Calculated properties

compound, symmetry, functional, average E_des (full H₂ desorption) [eV per molecule], total releasable H₂ content by weight [%]
sodium gallium hydride NaGaH₂, #62, r2SCAN meta-GGA, 0.51, 2.13